At the PBEsol level, HfB2 in P6/mmm (on the lattice of NbB2) shows a softest optical mode frequency at q = 0 (negative if unstable) of 506.3 1/cm.
According to PET-OMat-S (machine-learned potential), HfNiSi in F-43m (-2.25% biaxial strain in the (001) plane, other dimensions held) has a softest optical mode frequency at q = 0 (negative if unstable) of 255.2 1/cm.
According to PET-OMAD-S (machine-learned potential), MgPd6Au in P4/mmm has a softest optical mode frequency at q = 0 (negative if unstable) of 96.07 1/cm.
According to PBEsol, CdBeSSe in P3m1 has a softest optical mode frequency at q = 0 (negative if unstable) of 72.60 1/cm.
According to LDA, CuPt-ordered InGaSb2 (+2% biaxial strain in the (0001) plane, other dimensions held) has a softest optical mode frequency at q = 0 (negative if unstable) of 37.18 1/cm.
At the PET-OMat-S (machine-learned potential) level, Pb2SSe in R-3m (at 4.5 GPa) shows a softest optical mode frequency at q = 0 (negative if unstable) of 58.64 1/cm.
At the r2SCAN+D3(BJ) level, beta-GaS in P6_3/mmc (-1.5% biaxial strain in the (0001) plane) shows a softest optical mode frequency at q = 0 (negative if unstable) of 21.90 1/cm.
According to PBEsol, SnSiO4 in Cmmm (-1% biaxial strain in the (001) plane) has a softest optical mode frequency at q = 0 (negative if unstable) of 127.0 1/cm.
At the SevenNet-0 (machine-learned potential) level, PbGeCO in R3m shows a softest optical mode frequency at q = 0 (negative if unstable) of 67.90 1/cm.
According to MACE-MPA-0 (machine-learned potential), GeSiO4 in Cmmm (+2.4% uniaxial strain along [001]) has a softest optical mode frequency at q = 0 (negative if unstable) of 197.3 1/cm.
At the PBE level, PdAg3 in Cmmm shows a softest optical mode frequency at q = 0 (negative if unstable) of 73.10 1/cm.
According to PBE+D3(BJ), Sb2Te2ClI in P3m1 has a softest optical mode frequency at q = 0 (negative if unstable) of 22.76 1/cm.
According to MACE-MPA-0 (machine-learned potential), MgTeO in R3 has a softest optical mode frequency at q = 0 (negative if unstable) of 30.29 1/cm.
At the PBE level, La4MgOS6 in P6_3mc shows a softest optical mode frequency at q = 0 (negative if unstable) of 24.45 1/cm.
At the PBE level, TiSiC2 in P3m1 (at 6 GPa) shows a softest optical mode frequency at q = 0 (negative if unstable) of 86.81 1/cm, an average ε∞ of 12.59 and a n_avg (long-wavelength limit, mean over directions) of 3.549.
According to SevenNet-l3i5 (machine-learned potential), HfTaCSi in R3m has a softest optical mode frequency at q = 0 (negative if unstable) of 100.2 1/cm.